First-principles data

formula  system  theory  remark  result
Pbcn ZrO₂ (001) slab in vacuum (6 cation layers)  indexed with a = 5.0 Å, b = 5.6 Å, c = 5.2 Å, coverage of 1 H₂O per 28 Å² on each surface  r²SCAN+rVV10  not checked against measurements  energy of the parent bulk crystal relative to the bulk monoclinic (P21/c) phase 142.5 meV per cation
amorphous In-Ga-Zn oxide (In:Ga:Zn = 1:1:4)  Zn atom (bonded to 4 O; 3.89 Å from the defect) at an O vacancy holding one H (charge +1; as H on metal; the missing O was bonded to 1 In and 2 Zn; nearest metals Zn at 1.8 Å, In at 2.0 Å, Zn at 3.0 Å, Zn at 3.1 Å and Ga at 3.1 Å)  DFT-r2SCAN  such values missed their lab check; a learned potential made the glass  ⁶⁷Zn NMR quadrupolar coupling parameter C_Q 21.8 MHz; EFG asymmetry parameter η 0.61